At the r²SCAN+rVV10 level, a surface Ti atom (bonded to 5 O, and to F of the adsorbate; 0.8 Å below the adsorbate-free surface's top heavy atom) beside reacted SiF4 (split into F3Si (on O and Ti) and F (on Ti)) on bare anatase TiO2(101) (coverage 0.86 per nm²) (remark: other products may be lower) shows a shortest bond length Ti-O of 1.81 Å, a longest bond length Ti-O of 2.04 Å and a bond length Ti-F (to the adsorbate) of 2.46 Å.